Task: estimate the PBEsol on r2SCAN+rVV10 geometries result for a free-standing HfO2 slab (parent phase: monoclinic P21/c, orientation: (011), cation layers: 8) (1 NH3 adsorbed on each surface per 37 Å² cell) (remark: not checked against measurements; sensitive to the arrangement of H).
Answer: vacuum-level difference ΔE_vac between the two sides (absolute value) 0.01 eV